Crystal	Case	Theory	Remark	Molecular adsorption energy (negative if bound) [eV]
amorphous Si3N4 with 4.3 NH2 and 4.3 NH per nm²	(cyclopentadienyl)tris(dimethylamido)hafnium adsorbed on a full inhibitor layer of butanal (bound by butanal → C4H8O*; 0.9 per nm²), 1.16 nm² cell	ωB97M-V//r²SCAN+rVV10	not checked against measurements; one patch of a glass that a learned potential made; the slab has a lower form	-1.37
amorphous SiO₂ with 4.1×10¹⁴ OH/cm²	bis(cyclopentadienyl)dimethylhafnium adsorbed on a full inhibitor layer of butylphosphonic acid (bound by BuPO3H2 + OH* → PC4H10O3* + H2O; 3.4 per nm²), lateral cell area: 1.45 nm²	optB88-vdW//r²SCAN+rVV10	not checked against measurements; one patch of a glass that a learned potential made; the slab has a lower form	-1.10
clean (0001) surface of ruthenium	(1,3-cyclohexadiene)(p-cymene)ruthenium adsorbed on a full inhibitor layer of acetic acid (bound by AcOH → C2H3O2* + ½ H2; 7.6 per nm²), lateral cell area: 1.57 nm²	rev-vdW-DF2//r²SCAN+rVV10	not checked against measurements	-0.48
clean (111) surface of copper	tricarbonyl(trimethylenemethane)ruthenium adsorbed on a full inhibitor layer of 1,3-dimethylimidazol-2-ylidene (bound by IMe → C5H7N2* + ½ H2; 3.4 per nm²), less one molecule per cell,, lateral cell area: 1.48 nm²	optB88-vdW//r²SCAN+rVV10	not checked against measurements	-0.68
bare W(110)	bis(tert-butylimido)bis(dimethylamido)molybdenum adsorbed on a full inhibitor layer of bis(dimethylamino)dimethylsilane (bound by SiMe2(NMe2)2 → SiC4H12N* + C2H6N*; 1.3 per nm²), 1.48 nm² cell	r²SCAN+rVV10	not checked against measurements	-0.78
bare TiN(100)	H2O adsorbed on a full inhibitor layer of acetylacetone (enol) (bound by Hacac → C5H7O2* + ½ H2; 3.4 per nm²), 1.78 nm² cell	RPBE//r²SCAN+rVV10	r2SCAN+rVV10 missed its lab check on layers' densities and losses	-0.20
bare Mo(110)	tetrakis(dimethylamido)molybdenum adsorbed on a full inhibitor layer of bis(dimethylamino)dimethylsilane (bound by SiMe2(NMe2)2 → SiC6H17N2* + ½ H2; 2.0 per nm²), 1.54 nm² cell	rev-vdW-DF2//r²SCAN+rVV10	not checked against measurements; its electronic state is in doubt	-0.46
amorphous Al₂O₃ with 7.2×10¹⁴ OH/cm²	GeCl4 adsorbed, lateral cell area: 1.11 nm²	r²SCAN+rVV10	not checked against measurements; includes a surface proton's move; one patch of a glass that a learned potential made; the slab has a lower form	-0.92